Computed values

orthorhombic ZrTiZnN [Cmcm] / r²SCAN / cell volume per atom: 13.9 Å^3/atom
cubic YNi4In [F-43m] / r²SCAN / free-carrier plasma energy without interband screening: 3.18 eV / lowest volume plasmon energy E_p: 13.86 eV / negative of the ratio of the real to the imaginary part of the permittivity at 633 nm: 0.47 / solar absorptance of an opaque sample: 39 % / visible light transmission (VLT) through a 10 nm film: 33 % / average imaginary part of the interband relative permittivity (800–2500 nm): 53
Y4GeAs2S [P2/m] / r²SCAN / bulk modulus: 80 GPa
triclinic C20H16Cl2N4O8Pt [P-1] / r²SCAN with spin–orbit coupling / VB spin splitting: 0.00 meV / linear spin-splitting coefficient for holes: 0.00 eV Å / spin-orbit-induced spin splitting in the conduction band: 0.00 meV / conduction-band spin-splitting constant α: 0.00 eV Å
hexagonal La2Cu3Zn6 [P-62m] / r²SCAN / ε_2^inter(0.5 eV): 96 / ε_2^inter(0.75 eV): 60 / ε_2^inter(1 eV): 47 / ε_2^inter(1.25 eV): 53 / ε_2^inter(1.5 eV): 31 / ε_2^inter(2 eV): 16
K2PbUTe4 [P2/m] / r²SCAN+rVV10 shifted to the HSE06 gap / RI (λ = 589 nm, ⊥ ab plane): 2.68 / refractive index for 589 nm light polarised parallel to the a-axis: 3.21 / b-axis refractive index at 589 nm: 3.41
orthorhombic CaCl2·2H2O [Pbcn] / r²SCAN+rVV10 / convex hull distance ΔE_hull: 18 meV atom⁻¹ / atomization energy per atom: 3.87 eV per atom / ρ_calc: 1.93 g cm⁻³ [experiment: density 1.85 g/cm³ (298 K)]
monoclinic C2H6CsF2Ga [C2/c] / r²SCAN+rVV10 shifted to the HSE06 gap / refractive index at 589 nm for light polarized at 32° to a: 1.53 / b-axis refractive index at 589 nm: 1.54 / RI at 589 nm (54° from the c axis): 1.58
trigonal RbScGeBr6 [P312] / r²SCAN+rVV10 / energy spacing of the two uppermost valence bands: 0.93 eV
monoclinic CaY5S6 [C2/m] / r²SCAN / electric field gradient V_zz at Ca: -0.19 ×10²¹ V/m² / calcium electric field gradient (EFG) asymmetry parameter: 0.14 / Ca quadrupolar coupling constant C_Q (absolute value): 0.186 MHz / maximum calcium nuclear quadrupole resonance (NQR) frequency: 0.040 MHz
Y3Co3Al [Cmcm] / r²SCAN / calculated VBM–CBM gap: 0.00 eV
monoclinic NbVO4 [C2/c] / r²SCAN+U / nearest-neighbour bond length d(Nb–O): 1.94 Å / nearest-neighbour bond length d(V–O): 1.95 Å
triclinic C16H20CoMo6N6O22 [P-1] / r²SCAN+rVV10 / mean Bader atomic volume of cobalt: 8.8 Å^3 / mean Bader atomic volume of molybdenum: 9.2 Å^3 / mean Bader atomic volume of carbon: 10.4 Å^3 / mean Bader atomic volume of oxygen: 15.2 Å^3 / mean Bader atomic volume of nitrogen: 12.3 Å^3 / mean Bader atomic volume of hydrogen: 4.1 Å^3
Ca2MgIr2 [Immm] / r²SCAN / product of resistivity and electron mean free path along the least favourable axis: 32.9 ×10⁻¹⁶ Ω m² / spin polarization P of the electric current: 4 %
orthorhombic YIr2Ge4 [Pnma] / r²SCAN / Y 4d orbital occupancy per atom: 2.3 / centre of gravity of the occupied Y 4d states with respect to the Fermi energy: -3.61 eV / Ir 5d orbital occupancy per atom: 8.0 / centre of gravity of the occupied Ir 5d states with respect to the Fermi energy: -3.47 eV / Ge 4s orbital occupancy per atom: 1.4 / centre of gravity of the occupied Ge 4s states with respect to the Fermi energy: -9.18 eV
monoclinic CrUF6 [C2/m] / r²SCAN+U / electron mass in a direction 3° away from the perpendicular to the b–c plane: 1.0 mₑ / electron mass 3° off the c-axis: 47 mₑ